pristine Si0.5Ge0.5(100) with buckled dimers in a p(2×2) arrangement, surface Si atom (bonded to 3 Ge, and to F of the adsorbate; 0.5 Å below the adsorbate-free surface's top heavy atom) beside reacted BF3 (split into BF2 (on Ge) and F (on Si)), surface concentration Γ = 0.82 nm⁻² by PBEsol ΔSCF on r2SCAN+rVV10 geometries (remark: its lab check passed, but had no case like this; one random arrangement of the alloy; other products may be lower) -> BE(Si 2p3/2) relative to E_vac of the surface prior to adsorption (single-line experimental calibration) 105.26 eV, Si 2p3/2 BE shift from the substrate signal 0.97 eV
adsorbate-free W (110) facet, Si atom (bonded to N and 3 C) of intact adsorbed trimethyl(pyrrolidino)silane, surface concentration Γ = 0.88 nm⁻² by PBEsol ΔSCF on r2SCAN+rVV10 geometries (remark: its lab check passed, but had no case like this; the hole is probably overscreened in this small cell) -> Si 2p3/2 core-level binding energy (CLBE, Fermi-level reference, aligned to one measured peak) 101.17 eV
bare β-Si3N4(0001), Si atom (in C5H16NSi2; bonded to N and 2 C, and to N of the surface) of reacted SiMe3(NHSiMe3) (split into C5H16NSi2 (on N and Si) and CH3 (on Si)), coverage 0.67 per nm² by HSE06 ΔSCF on r2SCAN+rVV10 geometries (remark: its lab check passed, but had no case like this; the surface is metastable, as it has a lower form; other products may be lower) -> BE(Si 2p3/2) relative to E_vac of the surface prior to adsorption (single-line experimental calibration) 107.09 eV, Si 2p3/2 BE shift from the substrate signal 0.28 eV
bare CoSi2(111), ending in a Si-Co-Si trilayer, surface Si atom (bonded to 3 Co and Si, and to Hf of the adsorbate; level with the adsorbate-free surface's top heavy atom) beside intact adsorbed HfI4, coverage 0.91 per nm² by PBEsol ΔSCF on r2SCAN+rVV10 geometries (remark: its lab check passed, but had no case like this; at best metastable, as a reacted form is lower) -> Si 2p3/2 core-level binding energy (CLBE, Fermi-level reference, aligned to one measured peak) 99.01 eV, Si 2p3/2 BE shift from the substrate signal -0.57 eV
bare β-Ga2O3(010), Si atom (in C3H9Si; bonded to 3 C, and to O of the surface) of reacted SiMe3Cl (split into C3H9Si (on O) and Cl (on Ga)), coverage 0.73 per nm² by r2SCAN ΔSCF on r2SCAN+rVV10 geometries (remark: its lab check passed, but had no case like this; the surface is metastable, as it has a lower form; other products may be lower) -> BE(Si 2p3/2) relative to E_vac of the surface prior to adsorption (single-line experimental calibration) 106.85 eV
(-111)-oriented monoclinic HfO2 after surface hydroxylation (2.3 × 10¹⁴ terminal and 2.3 × 10¹⁴ bridging OH groups/cm²), Si atom (bonded to 3 I, and to O of the surface) of intact adsorbed SiI4, surface concentration Γ = 0.76 nm⁻² by HSE06 ΔSCF on r2SCAN+rVV10 geometries (remark: its lab check passed, but had no case like this; partly dissociated, with a bond stretched by over 18%; at best metastable, as a reacted form is lower) -> BE(Si 2p3/2) relative to E_vac of the surface prior to adsorption (single-line experimental calibration) 107.96 eV
adsorbate-free Pt (111) facet, Si atom (in Cl2Si; bonded to 2 Cl, and to 3 Pt of the surface) of reacted Si2Cl6 (split into Cl3Si (on Pt), Cl2Si (on Pt) and Cl (on Pt)), surface concentration Γ = 0.94 nm⁻² by r2SCAN ΔSCF on r2SCAN+rVV10 geometries (remark: its lab check passed, but had no case like this; other products may be lower) -> Si 2p3/2 core-level binding energy (CLBE, Fermi-level reference, aligned to one measured peak) 100.72 eV
OH/H-terminated Si(100)-(2×1) (one of each per dimer, all OH on the same side of the dimer row), surface Si atom (bonded to O and 2 Si, and to C of the adsorbate; 1.4 Å below the adsorbate-free surface's top heavy atom) beside reacted CH2 (inserted into a surface Si-Si bond), surface concentration Γ = 0.85 nm⁻² by HSE06 ΔSCF on r2SCAN+rVV10 geometries (remark: the surface is metastable, as it has a lower form; other products may be lower) -> BE(Si 2p3/2) relative to E_vac of the surface prior to adsorption (single-line experimental calibration) 104.80 eV, Si 2p3/2 BE shift from the substrate signal 1.12 eV
bare Cu2O(111), Si atom (bonded to 2 N and 2 C) of intact adsorbed SiMe2(NMe2)2, coverage 0.81 per nm² by PBEsol ΔSCF on r2SCAN+rVV10 geometries (remark: its lab check passed, but had no case like this; another termination may be more stable; the surface is metastable, as it has a lower form) -> BE(Si 2p3/2) relative to E_vac of the surface prior to adsorption (single-line experimental calibration) 106.56 eV
bare (100)-oriented germanium surface with asymmetric dimers in a primitive (2×2) pattern, Si atom (in Cl3Si; bonded to 3 Cl, and to Ge of the surface) of the adsorbed product of the step SiCl3* → SiCl2* + Cl* (earlier: Si2Cl6 dissociates at its bond to SiCl3; SiCl3 = trichlorosilyl), surface concentration Γ = 0.78 nm⁻² by HSE06 ΔSCF on r2SCAN+rVV10 geometries (remark: its lab check passed, but had no case like this; the product may have lower forms) -> BE(Si 2p3/2) relative to E_vac of the surface prior to adsorption (single-line experimental calibration) 107.09 eV
SiO2(101) (α-cristobalite) with 4.9 Si-H per nm², surface Si atom (bonded to 3 O, and to O of the adsorbate; 0.5 Å below the adsorbate-free surface's top heavy atom) beside reacted acetic acid (turned into C2H5O2 (with H from the slab, on Si)), surface concentration Γ = 0.61 nm⁻² by r2SCAN ΔSCF on r2SCAN+rVV10 geometries (remark: its lab check passed, but had no case like this; other products may be lower) -> BE(Si 2p3/2) relative to E_vac of the surface prior to adsorption (single-line experimental calibration) 108.17 eV, Si 2p3/2 BE shift from the substrate signal -0.20 eV, initial-state contribution to the substrate-referenced silicon 2p3/2 binding-energy shift -0.19 eV, Si 2p3/2 final-state shift vs. the substrate line -0.01 eV
clean C54 TiSi2(001) surface, surface Si atom (bonded to Si and 2 Ti, and to O and C of the adsorbate; 0.2 Å below the adsorbate-free surface's top heavy atom) beside reacted Mo(CO)6 (split into C6MoO5 (on Si and Ti) and O (on Si and Ti)), surface concentration Γ = 0.64 nm⁻² by r2SCAN ΔSCF on r2SCAN+rVV10 geometries (remark: its lab check passed, but had no case like this; the thin slab distorts; the surface is metastable, as it has a lower form; other products may be lower) -> Si 2p3/2 core-level binding energy (CLBE, Fermi-level reference, aligned to one measured peak) 100.10 eV, Si 2p3/2 BE shift from the substrate signal 1.12 eV, initial-state contribution to the substrate-referenced silicon 2p3/2 binding-energy shift 0.80 eV, Si 2p3/2 final-state shift vs. the substrate line 0.32 eV
(111)-oriented bixbyite Y2O3 with a bare surface, Si atom (in C3H9Si; bonded to 3 C, and to O of the surface) of reacted SiMe3Cl (split into C3H9Si (on O and Y) and Cl (on Y)), surface concentration Γ = 0.52 nm⁻² by HSE06 ΔSCF on r2SCAN+rVV10 geometries (remark: its lab check passed, but had no case like this; other products may be lower) -> BE(Si 2p3/2) relative to E_vac of the surface prior to adsorption (single-line experimental calibration) 105.74 eV
bare Cu(111), Si atom (bonded to N and 3 C) of intact adsorbed SiMe3(NH2), coverage 1.14 per nm² by PBEsol ΔSCF on r2SCAN+rVV10 geometries (remark: its lab check passed, but had no case like this; the hole is probably overscreened in this small cell) -> Si 2p3/2 core-level binding energy (CLBE, Fermi-level reference, aligned to one measured peak) 101.05 eV
adsorbate-free Ta (110) facet, Si atom (in ClSi; bonded to Cl, and to 4 Ta of the surface) of reacted SiHCl3 (split into ClSi (on Ta), H (on Ta) and 2 × Cl (on Ta)), surface concentration Γ = 0.81 nm⁻² by RPBE ΔSCF on r2SCAN+rVV10 geometries (remark: its lab check passed, but had no case like this; other products may be lower) -> Si 2p3/2 core-level binding energy (CLBE, Fermi-level reference, aligned to one measured peak) 98.98 eV
(2×2)-O/Ru(0001) (0.25 ML, hcp hollow), Si atom (bonded to 3 O and C) of intact adsorbed Si(nPr)(OMe)3, surface concentration Γ = 0.57 nm⁻² by RPBE ΔSCF on r2SCAN+rVV10 geometries (remark: its lab check passed, but had no case like this) -> Si 2p3/2 core-level binding energy (CLBE, Fermi-level reference, aligned to one measured peak) 102.18 eV
hydroxylated hexagonal La2O3(0001) surface at a coverage of 10.0 OH nm⁻², Si atom (in Cl3Si; bonded to 3 Cl, and to O of the surface) of reacted SiCl4 (split into Cl3Si (on O) and Cl (on La)), surface concentration Γ = 0.83 nm⁻² by HSE06 ΔSCF on r2SCAN+rVV10 geometries (remark: its lab check passed, but had no case like this; one of several forms of this termination; the surface is metastable, as it has a lower form; other products may be lower; a little less sure, as it converged slowly) -> BE(Si 2p3/2) relative to E_vac of the surface prior to adsorption (single-line experimental calibration) 106.78 eV
wurtzite (B4) ZnO with a bare (10-10) surface, Si atom (in C4H12NSi; bonded to 2 H and N, and to O of the surface) of the adsorbed product of the step SiH2(NEt2)2 → SiH2(NEt2)* + NEt2*, surface concentration Γ = 0.75 nm⁻² by PBEsol ΔSCF on r2SCAN+rVV10 geometries (remark: its lab check passed, but had no case like this; the product may have lower forms) -> BE(Si 2p3/2) relative to E_vac of the surface prior to adsorption (single-line experimental calibration) 106.78 eV